When InGa3Al2P6 (space group No. 156) is calculated with DFT-LDA, the E_f is -0.44 eV per atom.

We ran DFT (PBEsol) on RhCu2Al (space group No. 123) and found that its E_f is -0.44 eV per atom.

When LiCdH2 (space group P4/mmm) is calculated with MACE-MPA-0 (machine-learned potential), the E_f is 0.07 eV per atom.

When a two-dimensional (2D) nanosheet of AlN is calculated with PW91, the E_f is -0.91 eV per atom.